| crystal | symmetry | functional | optical dielectric constant calculated with r2SCAN |
|---|---|---|---|
| Ag2Br6Ti | R-3, no. 148 | DFT (r2SCAN) | 6.11 |
| HfGeO4 | I41/a | DFT (r2SCAN) | 4.32 |
| BaGeMg4Sb2 | P4/mmm, no. 123 | DFT (r2SCAN) | 11.19 |
| BrISc2Se2 | Pmm2, no. 25 | DFT (r2SCAN) | 6.03 |
| BeF7ScSr | P2_1/m, no. 11 | DFT (r2SCAN) | 1.93 |
| Cs3YF6 | R-3 | DFT (r2SCAN) | 2.14 |
| ThP2O7 | R-3 | DFT (r2SCAN) | 2.38 |
| B2Li3O6Sc | P2_1/c, no. 14 | DFT (r2SCAN) | 2.97 |
| Na3AgBi2O6 | C2 | DFT (r2SCAN) | 5.70 |
| double perovskite Ba2NaO6Re | - | DFT (r2SCAN) | 4.10 |
| AsRb3Se4 | Pnma, no. 62 | DFT (r2SCAN) | 4.25 |
| B3KO14Pb3S2 | P3, no. 143 | DFT (r2SCAN) | 3.04 |